First-principles data

| Compound | Space group | Case | Theory | Remark | Result |
|---|---|---|---|---|---|
| trigonal Ag7Au3Sn | #156 | Sn_i[0] defect, calculated in a cell of 33 atoms | PBEsol | - | density of states within about 0.4 eV of the Fermi level 0.290 states/eV per atom |
| monoclinic HgIn9Ti4 | #6 | widely separated impurity pair | HSE06 | doubtful: the average over energy may be far from the value at the Fermi level itself, and can even change the other way | density of states within about 0.4 eV of the Fermi level 0.543 states/eV per atom |
| monoclinic MoNb2Se10Ta2 | #8 | Bi_Se defect (site 8 of 10), 1-in-30 replacement | r²SCAN+rVV10 | - | density of states within about 0.4 eV of the Fermi level 0.538 states/eV per atom |
| Pt3Al | P4/mbm | Pb substituting for Al, 1 in 8 | PBEsol | - | density of states within about 0.4 eV of the Fermi level 0.548 states/eV per atom |
| tetragonal Fe4Mn2Ni3Pt3 | #99 | Cu_Ni defect (site 3 of 3), 16.7% Cu-doped | rMS-RPBEl | - | density of states within about 0.4 eV of the Fermi level 0.678 states/eV per atom; spin polarisation near the Fermi level -44.55 %; net spin moment of the cell 43.93 μB; largest spin moment on one atom 3.667 μB |
| Zr3IrRhNiAl3 | P3 | - | LDA | - | density of states within about 0.4 eV of the Fermi level 0.540 states/eV per atom |
| orthorhombic LaPdZn | #62 | - | PBEsol | - | density of states within about 0.4 eV of the Fermi level 0.653 states/eV per atom; shear modulus (Hill average) 18.35 GPa; Young's modulus (Hill average) 51.30 GPa; Poisson's ratio (Hill average) 0.398; longitudinal speed of sound in a polycrystal 3.609 km/s; transverse speed of sound in a polycrystal 1.488 km/s |
| tetragonal SbTi3 | #140 | - | LDA | - | density of states within about 0.4 eV of the Fermi level 1.093 states/eV per atom |
| Hf2Se4Te2Ti | - | v_Te[0] defect (next to 1 Hf and 2 Ti) in a sheet, calculated in a cell of 27 atoms | HISS | - | density of states within about 0.4 eV of the Fermi level 0.092 states/eV per atom |
| rhombohedral In2Ir3Zr2 | #166 | Pt_Ir defect (11-fold site), 16.7% Pt-doped | MVS | - | density of states within about 0.4 eV of the Fermi level 0.299 states/eV per atom |
| YPt3P | Pm | neutral Pt vacancy (9-fold site), 30-atom cell | r²SCAN+SOC | - | density of states within about 0.4 eV of the Fermi level 0.465 states/eV per atom |
| perovskite AlCTi3 | - | Nb_Ti defect, 1-in-24 replacement | r2SCAN | - | density of states within about 0.4 eV of the Fermi level 0.659 states/eV per atom |
| tetragonal BC3Sc3 | #123 | v_Sc[0] defect (6-fold site), calculated in a cell of 28 atoms | PBEsol | - | density of states within about 0.4 eV of the Fermi level 0.249 states/eV per atom |
| D022 tantalum trialuminide | - | Mn_Ta defect, 11.1% Mn-doped | LDA | - | density of states within about 0.4 eV of the Fermi level 0.220 states/eV per atom; spin polarisation near the Fermi level 5.28 %; net spin moment of the cell 1.816 μB; largest spin moment on one atom 1.872 μB |
| Ba2RhNi | R3m | neutral Ni vacancy, 28-atom cell | r²SCAN+rVV10 | - | density of states within about 0.4 eV of the Fermi level 0.847 states/eV per atom; spin polarisation near the Fermi level -6.53 %; net spin moment of the cell 4.978 μB; largest spin moment on one atom 0.157 μB |
| tetragonal Ru2Si2Zr | #139 | v_Ru[0] defect, calculated in a cell of 25 atoms | r2SCAN | - | density of states within about 0.4 eV of the Fermi level 0.419 states/eV per atom |
| BaSi2 | C2/m | Ga substituting for Si (site 2 of 2), 1 in 16 | r2SCAN | doubtful: the average over energy may be far from the value at the Fermi level itself, and can even change the other way | density of states within about 0.4 eV of the Fermi level 0.341 states/eV per atom |
| orthorhombic Pd5Si | #63 | Al_Si defect, 1-in-6 replacement | r²SCAN+rVV10 | - | density of states within about 0.4 eV of the Fermi level 0.656 states/eV per atom |
| rock-salt ZrC | Fm-3m | Br substituting for C, 1 in 16 | HSE06 | - | density of states within about 0.4 eV of the Fermi level 0.177 states/eV per atom |
| tetragonal Ba2Fe3O8Y | #123 | Br_O defect (site 1 of 3), 6.25% Br-doped | PBEsol | not the ground state | density of states within about 0.4 eV of the Fermi level 0.438 states/eV per atom; spin polarisation near the Fermi level -55.90 %; net spin moment of the cell 23.35 μB; largest spin moment on one atom 3.284 μB |
| orthorhombic AlNZr3 | #63 | W_Zr defect (15-fold site), 1-in-18 replacement | vdW-DF-cx | - | density of states within about 0.4 eV of the Fermi level 0.578 states/eV per atom |
| trigonal Ba2Sr7 | #164 | - | r2SCAN | - | density of states within about 0.4 eV of the Fermi level 1.428 states/eV per atom |
| monoclinic C6TaV5 | #12 | Va_V[0] defect (site 3 of 3), calculated in a cell of 36 atoms | r2SCAN | - | density of states within about 0.4 eV of the Fermi level 0.456 states/eV per atom |
| tetragonal AlHfPd5 | #123 | - | mTASK | - | density of states within about 0.4 eV of the Fermi level 0.165 states/eV per atom |